DFT results

[r2SCAN+rVV10] Hg2PoSe (space group Pmmn, No. 59): heat of formation = 0.01 eV/atom
[HSE06+D3] ThTeS (space group R3m, No. 160): calculated smallest direct band-gap energy Eg,dir = 2.56 eV, theoretical density = 7.20 g/cm³, ΔE vs. competing phases = 271 meV/atom
[HSE06] PdGeS3 (space group C2/m, No. 12): calculated bandgap = 2.17 eV
[strained cells' levels (r2SCAN, without spin-orbit coupling)] Cu2Ga2Se3S (space group C2, No. 5): electron deformation potential = 6.7 eV